Computed values

Ta2CrB6 (space group P6/mmm) was studied in r2SCAN, where its volume equals 9 Å³ per atom.
VReF6 (space group R3) was studied in r2SCAN+U, where its largest atomic moment equals 2.21 μB, its magnetisation equals 0.00 T and its lead of parallel spins over the best other order equals -89 meV per magnetic atom.
Within HSE06, CsLuCd3Te5 (space group P3m1) is found to have a calculated band gap of 1.9 eV.
TiNi2Si2 (space group I4/mmm) was studied in r2SCAN, where its volume equals 13 Å³ per atom.
LuO(IO3) (space group P21) was studied in HSE06, where its calculated band gap equals 4.1 eV.
NaBiMnO4 (space group P4/nmm) was studied in r2SCAN+U (remark: the magnetic order is undecided), where its net magnetic moment equals 0.4 μB per atom.
CaSc2ThO6 (space group Pmc21) was studied in r2SCAN, where its net magnetic moment equals 0.0 μB per atom.
Nb4SnB4S (space group P-6m2) was studied in PBE, where its formation energy equals -0.7 eV per atom.